Computed values

ZnCdCsCl5 (C2/c, #15) | r²SCAN+rVV10 | formation energy per atom -1.67 eV atom⁻¹
DyNaRb2F6 (Fm-3m, #225) | r²SCAN | electron effective mass 0.51 mₑ
TbNd2Rb3Te6 (C2/m, #12) | r²SCAN+rVV10 shifted to the HSE06 gap | refractive index n for 589 nm light polarised normal to (001) 2.59 | refractive index at 589 nm for light polarized along b 2.90 | a-axis refractive index at 589 nm 2.90
Al2Ru2Sc (P4/mbm, #127) | r²SCAN | minimum Ru–Al interatomic distance 2.56 angstrom | minimum Sc–Ru interatomic distance 2.67 angstrom
UPb2Cs2Se6 (C2/m, #12) | r²SCAN+rVV10 | atomic volume 36.0 Å³ per atom
C5H6MnN2O6 (P2_1/c, #14) | r²SCAN + spin-orbit coupling | MAE/V 0.029 MJ/m³ | E_MCA 0.035 meV per magnetic atom
GaZnCo2 (I4/mmm, #139) | r²SCAN | calculated energy gap 0.00 eV
Cu3GeBr2F6 (C2/m, #12) | r²SCAN | spontaneous magnetization 0.064 T | Fermi-level spin polarization -100 %
Ga3AuCa (I4mm, #107) | r²SCAN | Drude plasma frequency 6.04 eV | square root of the mean-square Fermi velocity 9.23 ×10⁵ m/s | ρ_0λ product 12.8 ×10⁻¹⁶ Ω m² | lowest plasma frequency ω_p 5.83 eV | maximum Drude plasma frequency 6.14 eV | electrical resistivity times electron mean free path (ρ·λ) for transport along the best axis 12.4 ×10⁻¹⁶ Ω m²
KHSi2O5 (Pnma, #62) | r²SCAN | electron effective mass m_n* (density of states) 0.51 mₑ | effective density of states for electrons at T = 300 K 9.1e+18 cm^-3 | energy separation to the next conduction band 0.87 eV | hole effective mass m_h* 17 mₑ | valence-band density-of-states effective mass 23 mₑ | valence band effective density of states N_v at 300 K 2.7e+21 cm^-3
MoTaSe2S2 (P-6m2, #187) | r²SCAN+rVV10 | small-sphere absorption in water over the 400–700 nm range 5.3 μm²/μm³ | small-sphere absorption in water over the 700–1350 nm range 1.4 μm²/μm³
Ni9TaAs2 (P4/mmm, #123) | r²SCAN | slope of ln(magnetic moment) vs. ln(volume) 1.85 | bulk modulus (K) 205 GPa